First-principles data

[r²SCAN's bands fitted to HSE06's (with spin-orbit coupling)] wurtzite BeTe, temperature: 300, bands: hse06, carriers: holes, doping: 19: band gap of the bands used, in HSE06 with spin-orbit coupling = 2.60 eV
[r²SCAN's bands fitted to HSE06's (with spin-orbit coupling)] Ta₂Cu₃Ag₃Te₈ (space group R3m), temperature: 600, bands: hse06, carriers: electrons, doping: 19: band gap of the bands used, in HSE06 with spin-orbit coupling = 1.69 eV
[r²SCAN's bands fitted to HSE06's (with spin-orbit coupling)] In₂AsP (space group P4̄m2): band gap of the bands used, in HSE06 with spin-orbit coupling = 0.81 eV
[r²SCAN's bands fitted to HSE06's (with spin-orbit coupling)] PbTe (space group P63/mmc), temperature: 300, bands: hse06, carriers: holes, doping: 19: band gap of the bands used, in HSE06 with spin-orbit coupling = 0.13 eV
[r²SCAN's bands fitted to HSE06's (with spin-orbit coupling)] CdZnSb4 (space group P212121): band gap of the bands used, in HSE06 with spin-orbit coupling = 1.14 eV
[r²SCAN's bands fitted to HSE06's (with spin-orbit coupling)] α-Al₂O₃ (space group R3̄c), temperature: 300, bands: hse06, carriers: electrons, doping: 19: band gap of the bands used, in HSE06 with spin-orbit coupling = 8.10 eV
[r²SCAN's bands fitted to HSE06's (with spin-orbit coupling)] CuAgSiTe₃ (space group Cc), temperature: 600, bands: hse06, carriers: holes, doping: 19: band gap of the bands used, in HSE06 with spin-orbit coupling = 0.82 eV
[r²SCAN's bands fitted to HSE06's (with spin-orbit coupling)] chalcopyrite SnMgAs₂, temperature: 600, bands: hse06, carriers: electrons, doping: 19: band gap of the bands used, in HSE06 with spin-orbit coupling = 1.43 eV
[r²SCAN's bands fitted to HSE06's (with spin-orbit coupling)] Au₄Ba₈AsP₃ (space group Pm3̄m), temperature: 600, bands: hse06, carriers: holes, doping: 19: band gap of the bands used, in HSE06 with spin-orbit coupling = 0.89 eV
[r²SCAN's bands fitted to HSE06's (with spin-orbit coupling)] Sb₂Te₃ (space group C2/m), temperature: 600, bands: hse06, carriers: electrons, doping: 19: band gap of the bands used, in HSE06 with spin-orbit coupling = 0.41 eV
[r²SCAN's bands fitted to HSE06's (with spin-orbit coupling)] AlCdSbSe (space group R3m), temperature: 600, bands: hse06, carriers: holes, doping: 19: band gap of the bands used, in HSE06 with spin-orbit coupling = 1.06 eV
[r²SCAN's bands fitted to HSE06's (with spin-orbit coupling)] AlInAu₂Te₄ (space group I222), temperature: 600, bands: hse06, carriers: holes, doping: 19: band gap of the bands used, in HSE06 with spin-orbit coupling = 1.56 eV
[r²SCAN's bands fitted to HSE06's (with spin-orbit coupling)] HgS (space group C2/c), temperature: 600, bands: hse06, carriers: electrons, doping: 19: band gap of the bands used, in HSE06 with spin-orbit coupling = 2.57 eV
[r²SCAN's bands fitted to HSE06's (with spin-orbit coupling)] AuSbTe (space group P2₁2₁2₁): band gap of the bands used, in HSE06 with spin-orbit coupling = 0.43 eV
[r²SCAN's bands fitted to HSE06's (with spin-orbit coupling)] Ag₃Ge₅P₆ (space group I4̄3m), temperature: 900, bands: hse06, carriers: electrons, doping: 19: band gap of the bands used, in HSE06 with spin-orbit coupling = 0.90 eV
[r²SCAN's bands fitted to HSE06's (with spin-orbit coupling)] ZnSb₂ (space group P4₁2₁2), temperature: 600, bands: hse06, carriers: holes, doping: 19: band gap of the bands used, in HSE06 with spin-orbit coupling = 1.23 eV